First-principles data

HSE06 hybrid DFT predicts that Bi2VO5 [Pbcn, no. 60] has a computed least direct gap of 2.26 eV, a density of 8.26 g/cm³ and an energy above competing phases of 156 meV/atom. r²SCAN+U gives Ni2Ga2O5 [Pmma, no. 51] a computed least direct gap of 2.20 eV. r2SCAN meta-GGA predicts that MgTa2N4 [P4122, no. 91] has a computed least direct gap of 1.38 eV. r²SCAN+U predicts that Zn2CrO4 [Fd-3m, no. 227] has a computed least direct gap of 1.57 eV. r²SCAN+U+rVV10 predicts that BiTiSiO5 [P21/c, no. 14] has a computed least direct gap of 1.71 eV. r²SCAN+U gives Ba2BiCoO5 [Ima2, no. 46] a computed least direct gap of 2.08 eV. r²SCANh predicts that MgBeTe2 [I-42d, no. 122] has a computed least direct gap of 3.03 eV, a density of 4.33 g/cm³ and an energy above competing phases of 39 meV/atom. HSE06 hybrid DFT predicts that Sr2NbMoO6 [P21/c, no. 14] has a computed least direct gap of 1.54 eV. HSE06 hybrid DFT gives KMnO4 [Pnna] a computed least direct gap of 3.51 eV, a density of 2.43 g/cm³ and an energy above competing phases of 240 meV/atom. As measured, KMnO4 (orthorhombic, Pnma) has a density of 2.7 g/cm³ (298 K). HSE06 hybrid DFT predicts that MnInGaAlO6 [P31m] has a computed least direct gap of 1.96 eV. HSE06 hybrid DFT predicts that GeTcO4 [P2/c, no. 13] has a computed least direct gap of 2.85 eV. r2SCAN meta-GGA predicts that Sm2YCuO5 [P21/m] (remark: 4f levels left out) has a computed least direct gap of 3.11 eV. r2SCAN meta-GGA predicts that AgGeF3 [Pa-3] has a computed least direct gap of 4.12 eV. r²SCAN+U predicts that Ag3NiNbO5 [C2/m, no. 12] has a computed least direct gap of 0.66 eV. r²SCAN0 predicts that B2O3 [Pbcn] has a computed least direct gap of 12.16 eV, a density of 3.15 g/cm³ and an energy above competing phases of 13 meV/atom. Experimentally, B2O3 (amorphous, vitreous) has a density of 1.8766 g/cm³ (273 K). HSE06 hybrid DFT predicts that Rb2CuPd2S4 [Pm, no. 6] has a computed least direct gap of 1.50 eV.